optB88-vdW//rev-vdW-DF2 run on elementary step SiFI2* + * → SiFI* + I* on tetragonal MoSi2(112) with Si termination (remark: the same calculation in rev-vdW-DF2 missed its lab check) finished: activation barrier from the adsorbed reactant = 0.03 eV
r2SCAN+rVV10 run on clean GaN(0001)-2×2 with Ga adatoms, band of the wag of H bonded to two Ga (one mode per cell) at the reacting site after the step H2O(g) → OH* + H* (at an adatom and the nearest rest atom (bare Ga and bare Ga)), 1.0 nm² per periodic cell (remark: not checked against measurements; the product may have lower forms) finished: infrared intensity (per cell, field normal to the surface) = 0.0 km/mol